{"compound": "HfTi2N3", "space_group": "P-3m1", "system": "neutral N vacancy (next to 6 Ti), 24-atom cell", "method": "PBE", "density of electronic states g(E) within roughly 0.4 eV on either side of the Fermi level [states/eV per atom]": 0.409}
{"compound": "monoclinic Bi2Sb4Se6Te3", "space_group": "C2/m, No. 12", "method": "PBE+D3(BJ)", "lattice constant a [angstrom]": 19.32, "b-axis length [angstrom]": 4.146, "lattice parameter c [angstrom]": 13.57, "density ρ [g/cm³]": 6.820, "mean NN distance [angstrom]": 2.880, "β angle of the conventional unit cell [°]": 127.9}